DFT results

At the LC-ωPBE-D3(BJ)/SMD//B3LYP-D4 level, Si–O bond cleavage in Si(OH)3-OSn(OH)3 (tin silicate cluster model) by H3PO4 in aqueous solution (3 extra explicit H2O, [etchant] = 1 M, associative alternative to the lowest pathway found) (remark: this method missed its lab check; the metal has fewer neighbors than in many solids, so may react far more easily than its film; the metal may hold too few waters; forms with a further bridge, which can be much lower, were left out) shows a Gibbs free energy of activation ΔG‡ at 25 °C for the greatest climb from the reactants or any previously reached minimum of 59.3 kJ mol⁻¹.

According to PBE0-D3(BJ)/SMD//B3LYP-D4, the breaking of the silicon-silicon bond in Si(SiH3)2F-SiH3 (a molecular model of silicon) by the NH2O⁻ ion in water (with 3 extra explicit water molecules and 1 M etchant, via an associative route) (remark: this method missed its lab check; rough, as its top isn't a saddle) has a largest free energy barrier at 25 °C measured from the reactants or any preceding on- or off-pathway minimum of 66.3 kJ mol⁻¹ and a log10 of the per-bond transition state theory rate in s⁻¹ at 25 °C in 1 M etchant of 1.2.

According to LC-ωPBE-D3(BJ)/SMD//B3LYP-D4, the breaking of the Zr-O bond in a cluster model of ZrO2, Zr(OH)2F-OZr(OH)3, on reaction with OH⁻ in the aqueous phase (3 extra explicit H2O, [etchant] = 1 M, hydrolysis pathway) (remark: this method missed its lab check; the metal has fewer neighbors than in many solids, so may react far more easily than its film; the metal may hold too few waters; ωB97M-V's barriers on metals are below measured ones; forms with a further bridge, which can be much lower, were left out) has a Gibbs free energy of activation ΔG‡ at 25 °C for the greatest climb from the reactants or any previously reached minimum of 51.9 kJ mol⁻¹ and a log10 of the per-bond transition state theory rate in s⁻¹ at 25 °C in 1 M etchant of 3.7.

At the ωB97M-V/C-PCM//B3LYP-D4 level, the breaking of the Ti-O bond in a cluster model of TiO2, Ti(OH)3-OTi(OH)3, on reaction with H3PO4 in the aqueous phase (explicit solvation by 2 extra H2O, etchant conc. 1 M, alternate mechanism to the lowest found, via initial addition of the new ligand to the metal) (remark: this method missed its lab check; the metal has fewer neighbors than in many solids, so may react far more easily than its film; the metal may hold too few waters; ωB97M-V's barriers on metals are below measured ones; forms with a further bridge, which can be much lower, were left out) shows a Gibbs free energy of activation ΔG‡ at 25 °C for the greatest climb from the reactants or any previously reached minimum of 70.1 kJ mol⁻¹.